First-principles data

r2SCAN gives ScRu6Al5 [Immm] a density of states at the Fermi level of 0.88 per eV per atom. r²SCAN+rVV10 gives GdYI6 [C2] a magnetization M of 0.88 μB per atom. r2SCAN gives Ir3Zn [Imm2] a bulk resistivity times mean free path along the axis where the product is largest of 20.7 ×10⁻¹⁶ Ω m². r²SCAN+U shifted to the HSE06 gap gives RaNiAtO6 [C2] an index of refraction at 589 nm for light polarized 6° from the c-axis of 2.14, a refractive index at 589 nm for light polarized along b of 2.45 and a refractive index (589 nm, nearly ⊥ bc plane) of 2.62. r2SCAN predicts that CmAg5 [F-43m] has a real part of the dielectric function at 633 nm of -11 and an imaginary relative permittivity (2nk) at 633 nm of 16. r2SCAN predicts that Nb3RuIr2 [Cmmm] has a R at λ = 450 nm of 63 %, a R at λ = 550 nm of 60 %, a R at λ = 633 nm of 55 % and a R at λ = 650 nm of 53 %. r2SCAN predicts that Ba6Os2ON6 [R-3] has a magnetisation μ0M of 0.071 T and a degree of spin polarisation at the Fermi energy of 100 %. r2SCAN gives RbSnH3 [Pnma] a r2SCAN band gap without spin-orbit coupling of 2.77 eV.